Calculated properties

SbAuF6 (P-1), Cl substituting for F (site 2 of 3), 1 in 24 / HSE06 (remark: doubtful: the cell isn't fully relaxed) / calculated largest energy gap near the Fermi level 3.390 eV / calculated E_LUMO − E_HOMO 3.390 eV